Simulation summary

RPBE gives a Ge monomer on Co(0001) an absolute Hirshfeld spin moment of the adatom at its most stable site of 0.24 μB.